GGA-PBEsol predicts that Al1 Cu1 Li2 (101) (Pmmm, #47) has a WF of 3.14 eV.

r2SCAN meta-GGA predicts that Mg2 N1 Ti2 (0001) (P$\bar{3}$m1, #164) has a surface energy per unit area of 0.85 J/m².

r2SCAN meta-GGA predicts that Ca1 Hf1 N2 (R$\bar{3}$m, #166) has a formation enthalpy of -1.84 eV/atom.

r2SCAN meta-GGA gives Ge1 Ir2 Ru1 Si1 Ti2 (102) (I2$_{1}$2$_{1}$2$_{1}$, #24) a surface energy per unit area of 2.15 J/m².